Simulation summary

[PBE] ordered Zr0.5Ti0.5C [Pmmn], (010) surface, 9.1 Å thick layer: mean NN distance = 2.199 Å, geometric slab thickness excluding atomic radii = 6.888 Å, smallest interatomic separation = 2.113 Å
[PBEsol] molybdenum iron boride MoFe2B4 [Immm], (001) surface, 18.7 Å thick layer: mean NN distance = 1.932 Å, geometric slab thickness excluding atomic radii = 17.04 Å, smallest interatomic separation = 1.777 Å
[PBEsol] AlCu [R-3m], (10-10) surface, 4.8 Å film: mean NN distance = 2.464 Å, geometric slab thickness excluding atomic radii = 3.969 Å, smallest interatomic separation = 2.453 Å
[rVV10] ordered Mo0.5W0.5Te2 [C2/m], atomically thin sheet, number of layers: 2: mean NN distance = 2.765 Å, separation of the outermost nuclei along the surface normal = 10.78 Å, average spacing between neighboring layers = 7.125 Å
[r2SCAN] Pt2Mo-type VNi2, (100) surface, 3.7 Å thick layer: mean NN distance = 2.350 Å, geometric slab thickness excluding atomic radii = 2.361 Å, smallest interatomic separation = 2.197 Å
[rev-vdW-DF2] rhombohedral GeSe, atomically thin sheet, number of layers: 2: mean NN distance = 2.566 Å, separation of the outermost nuclei along the surface normal = 5.918 Å, average spacing between neighboring layers = 4.477 Å
[PBEsol] intermetallic PbSn [Pmma], (100) surface, 11.8 Å thick layer: mean NN distance = 2.891 Å, geometric slab thickness excluding atomic radii = 10.09 Å, smallest interatomic separation = 2.839 Å
[PBE+D3(BJ)] ordered In0.75Ga0.25Se [Cm], atomically thin sheet, number of layers: 2: mean NN distance = 2.588 Å, separation of the outermost nuclei along the surface normal = 13.62 Å, average spacing between neighboring layers = 8.257 Å